CaLaCoGa (F-43m) by mBEEF (remark: not the ground state) => density of states within about 0.2 eV of the Fermi level 0.654 states/eV per atom, mean Fermi velocity 3.899 10⁵ m/s, spin polarisation near the Fermi level 2.35 %, largest spin moment on one atom 1.822 μB
Cu₃PTe₄ (P-43m) by rSCAN => density of states within about 0.2 eV of the Fermi level 0.351 states/eV per atom